1. substitutional Au on the Ni site in amorphous Ni55W45, site average: PBEsol on r2SCAN geometries (remark: the same calculation in r2SCAN missed its lab check; a learned potential made the glass; some hops end in hardly any well; only 1 site gave a value; sites were chosen for an easy hop of the host's atom) ΔEa vs Ni self-diffusion, vacancy hop (barrier difference − binding) 0.11 eV
2. substitutional Ge on the Ni site in amorphous Ni60Nb40, site average: r2SCAN (remark: this method missed its lab check; a learned potential made the glass; only 2 sites gave a value; sites were chosen for an easy hop of the host's atom) ΔEa vs Ni self-diffusion, vacancy hop (barrier difference − binding) -0.35 eV